Simulation summary

With PBEsol ΔSCF on r2SCAN+rVV10 geometries, we obtain for a C atom (in C6H20HfN3O3Sn; bonded to 3 H and N; C-N 1.45 Å; one of 4 alike) of the adsorbed product of the step Sn-O-H* + Hf(NMe2)4 → Sn-O-Hf(NMe2)3* + HNMe2 (earlier: SnCl4 binds at O-H and loses Cl as HCl, then H2O replaces the grafted group's Cl with OH, releasing HCl (three times)) on low-cristobalite SiO2 (101) facet terminated by single silanols at 4.9/nm² (adsorbate coverage of 0.61 per nm²) (remark: its lab check passed, but had no case like this; the product may have lower forms) a C 1s core ionization energy (relative to the vacuum level of the surface with no adsorbate, calibrated using one experimental peak) of 291.04 eV.

Calculations on a C atom (bonded to 3 H and C) of intact adsorbed BuNH2 on H/Ru(0001) (1 ML, fcc hollow) (adsorbate coverage of 0.99 per nm²) with PBEsol ΔSCF on r2SCAN+rVV10 geometries (remark: its lab check passed, but had no case like this; the hole is probably overscreened in this small cell) yield a C 1s BE (vs. EF, one-point calibration to experiment) of 284.99 eV.

With HSE06 ΔSCF on r2SCAN+rVV10 geometries, we obtain for a C atom (in C6H16HfN2; bonded to 2 H, N and C; C-N 1.49 Å, C-C 1.53 Å) of the adsorbed product of the step O-H* + O-Hf(NEtMe)3* → (O)2Hf(NEtMe)2* + HNEtMe (earlier: Hf(NEtMe)4 binds at O-H and loses NEtMe as HNEtMe) on hydroxylated m-HfO2(-111) with terminal and bridging OH coverages of 2.3 and 2.3 nm⁻² (adsorbate coverage of 0.76 per nm²) (remark: its lab check passed, but had no case like this; the product may have lower forms) a C 1s core ionization energy (relative to the vacuum level of the surface with no adsorbate, calibrated using one experimental peak) of 289.97 eV.

Calculations on a C atom (bonded to O and W; one of 3 alike) of intact adsorbed W(CO)6 on bare Mo(110) (coverage 0.89 per nm²) with PBEsol ΔSCF on r2SCAN+rVV10 geometries (remark: its lab check passed, but had no case like this; partly dissociated, with a bond stretched by over 18%) yield a C 1s BE (vs. EF, one-point calibration to experiment) of 286.06 eV.